DFT results

Formula & Space group & System & Method & Remark & Result \\
\hline
atomic I adsorbed on Mo/Si-terminated tetragonal MoSi2(110) & - & - & RPBE//rev-vdW-DF2 & the same calculation in rev-vdW-DF2 missed its lab check & adsorption energy (negative if bound) -2.34 eV; formation energy (against HI(g) and H2(g)) -1.30 eV \\
gas-phase EI fragmentation GeF₂Br₂ + e⁻ → [GeF₂Br]⁺ + Br + 2e⁻ & - & - & PBE0-D3(BJ)//ωB97X-D3(BJ) & not checked against measurements & thermochemical threshold energy at 0 K 12.46 eV \\
one F atom replacing one O atom in amorphous In-Ga-Zn oxide (In:Ga:Zn atomic ratio 1:1:2) & - & O site, d(Ga–O) = 1.86, 1.88 Å and d(Zn–O) = 1.99 Å in the defect-free cell & HISS & a learned potential made the glass; not checked against measurements; one site in one model; the ion has left its site, so it's more like an interstitial near a neutral vacancy; includes a lasting rearrangement of the glass & transition level below conduction band (+1/-1) -0.38 eV \\
clean TiN(100) slab & - & C atom (bonded to 3 C, and to Ti of the surface) of intact adsorbed benzaldehyde, adsorption density 0.86 nm⁻² & RPBE ΔSCF on r2SCAN+rVV10 geometries & not checked against measurements & core-level C 1s binding-energy shift (relative to C bonded to 3 C in gaseous benzaldehyde, after adding the adsorbate-free surface's work function) -3.05 eV \\
a-InGaZnO (In:Ga:Zn = 2:2:1) & - & O atom (bonded to 3 In and 1 Zn; 2.60 Å from the defect) at interstitial H (charge +1; as a hydroxyl; nearest metals Zn at 2.3 Å, In at 2.5 Å, Zn at 2.6 Å, In at 2.6 Å and In at 2.8 Å) & r2SCAN & not checked against measurements; a learned potential made the glass; without the cell's charged background, about 0.2 eV higher per unit of positive charge; with the core hole its sign may differ & initial-state O 1s binding-energy shift (relative to its element's mean in the defect-free film) -0.47 eV; initial-state O 1s binding-energy shift (relative to the same atom without the defect) -0.05 eV \\
tungstia (WO₃) & P2₁/c & F interstitial (Fᵢ) & HSE06 & a lower state may be missing; the guest may have taken a host atom's site; a charge may not be stable; the host's gap is unsure; this method missed its lab check & transition level above valence band (+3/+2) 1.63 eV; transition level below conduction band (+3/+2) 1.47 eV \\
β-trisilicon tetranitride & - & Mg substitutional on Si neighboring a vacant N site (Mg_Si–Va_N), charge +1, Cs symmetry, local vibrational mode: the highest of 2, mostly of atoms other than the defect's Mg & r2SCAN & - & harmonic wavenumber 1203 cm-1 \\
CH₃N(a) → CH₃(a) + N(a) on CoAl(110)-Al/Co & - & - & r2SCAN+rVV10//rev-vdW-DF2 & not checked against measurements; the slab's lower magnetic state isn't used & reaction energy (each species adsorbed separately) -0.29 eV \\
gas-phase reaction NCCHO → HCN + CO & - & - & r2SCAN-D4//PBE0-D3(BJ) & the same calculation in ωB97M-V missed its lab check on main-group barriers & activation enthalpy at 298 K (one step) 258.9 kJ/mol \\
nickel monoaluminide (NiAl) & Pm3̄m & Ti diffusing by the vacancy mechanism, replacing aluminum, with an aluminum-site vacancy as its partner & r2SCAN & not checked against measurements; an upper bound; activation energies built on it missed their lab check & migration barrier (in all three dimensions) 2.08 eV; top of the highest hop in which the guest moves (above the lowest guest-vacancy pair) 1.84 eV \\
the Σ3 (552)/(112)[1-10] asymmetric tilt grain boundary in CsCl-type RhAl & - & - & RPBE & not checked against measurements & work of separation 2.54 J/m² \\
Pt(111)/wz-Al₀.₆₇Sc₀.₃₃N(0001)/Pt(111) heterostructure under short-circuit conditions & - & single-domain ordered-alloy slab with 10 cation planes, minority cations forming zigzag chains, fcc platinum strained to fit the slab, atomically abrupt interfaces & RPBE on r2SCAN+rVV10 geometries & the same calculation in r2SCAN+rVV10 missed its lab check; includes any change in the interface's bonding & change in the electron barrier on polarization switching (pointing away from the electrode minus toward it) -0.30 eV \\
NbN/o-HfO₂/NbN stack in short circuit ((001)-oriented Pca2_1 film, Nb-terminated (111) electrodes) & - & monodomain film 8 cation layers thick, rock-salt NbN strained into registry with it, atomically sharp interfaces, cubic fluorite taken as zero polarization, layer count starting next to the electrode that P points away from & r2SCAN+rVV10 & not checked against measurements & mean cation Bader charge in cation plane 1 2.32 e; mean cation Bader charge in cation plane 2 2.65 e; mean cation Bader charge in cation plane 3 2.65 e; mean cation Bader charge in cation plane 4 2.65 e; mean cation Bader charge in cation plane 5 2.65 e; mean cation Bader charge in cation plane 6 2.65 e \\
wurtzite-type GaN substituted with magnesium on 6.25% of the cation sites and compensating nitrogen vacancies on 2.08% of the nitrogen sites & - & 0 GPa, Ga₄₅Mg₃N₄₇ quasirandom supercell, single configuration & r2SCAN+rVV10 & - & mean Bader charge of Ga 1.65 e; mean Bader charge of Mg 1.69 e; mean Bader charge of N -1.69 e \\
ligand exchange reaction [Pt(H₂O)₄]²⁺ + C₂H₃N₃ → [Pt(C₂H₃N₃)(H₂O)₃]²⁺ + H₂O in water & - & ligand, in any protonation state: 1,2,4-triazole & r2SCAN-D4/SMD//B3LYP-D4 with no outer waters & the same calculation in ωB97M-V/SMD missed its lab check; the method's mean absolute error on like measurements is 8.8 log units & log10 of the binding constant at 25 °C 13.4 \\
Si₄₆N₃₂C₂₆H₂₈ model of a-SiCN:H at 21 at% H & - & reaction Si-H + NH3 → Si-NH2 + H2 of one molecule with one Si-H bond, at one 1.49 Å Si–H bond selected for a low transition-state energy, attacked Si coordinated by 1 H and 3 N, leaving H by 1 Si & rev-vdW-DF2 on r2SCAN+rVV10 geometries & the same calculation in r2SCAN+rVV10 missed its lab check on reaction energies; the glass is a bond-switching model; this glass's gap and easiest reactions may be those of defects & reaction energy (from the free gas and the empty glass, with the by-product removed to the gas, negative if favourable) -0.82 eV \\